hydroxylated β-Ga2O3(010) (5.8 terminal OH/nm², 5.8 bridging OH/nm²), surface Ga atom (bonded to 5 O, and to F of the adsorbate; 1.9 Å below the adsorbate-free surface's top heavy atom; Ga-O 1.88 to 2.12 Å, Ga-adsorbate F 2.06 Å) beside intact adsorbed MoF6, coverage 0.73 × 10¹⁴ cm⁻² by r2SCAN ΔSCF on r2SCAN+rVV10 geometries (remark: its lab check passed, but had no case like this; its calibration, in a metal, may not carry over; at best metastable, as a reacted form is lower; a bond of the surface opens) → Ga 2p3/2 core ionization energy (relative to the vacuum level of the surface with no adsorbate, calibrated using one experimental peak) 1123.07 eV